First-principles data

crystal & case & functional & remark & result \\
\hline
an O vacancy with added S near the interface of Al2O3 on GaN(0001) & 0.8 Å into the amorphous Al2O3 from interface 1, the Ga face, (0001), of GaN against Al2O3 & DFT-HSE06 & one site in one model; includes a wider rearrangement of the stack; this method missed its lab check & thermodynamic charge transition level ε(+2/0) referenced to the GaN valence band maximum 0.71 eV \\
V_N–H complex near the Si$_{3}$N$_{4}$/polar GaN interface & depth 1.4 Å in the GaN, Ga-polar (0001) face against Si$_{3}$N$_{4}$, interface 1 & HISS & one site in one model; the passivant doesn't stay bonded at the defect; the defect moves or rebonds away from this site; its depth differs with its charge; the same calculation in HSE06 missed its lab check & thermodynamic charge transition level ε(+2/+1) referenced to the GaN valence band maximum 2.35 eV; thermodynamic charge transition level ε(+1/0) referenced to the GaN valence band maximum 2.70 eV; thermodynamic charge transition level ε(0/-1) referenced to the GaN valence band maximum 3.81 eV; thermodynamic charge transition level ε(-1/-2) referenced to the GaN valence band maximum 3.93 eV \\
dangling bond on a Ga atom bonded to three N, with S added, near the interface of SiO$_{2}$ on the polar orientations of GaN & depth 0.7 Å in the GaN, Ga-polar (0001) face against SiO$_{2}$, interface 1 & DFT-HSE06 & one site in one model; a metastable level; a lower structure may be missing; the passivant also bonds to other atoms; this method missed its lab check & thermodynamic charge transition level ε(+1/0) referenced to the GaN valence band maximum 2.21 eV; thermodynamic charge transition level ε(0/-1) referenced to the GaN valence band maximum 1.66 eV \\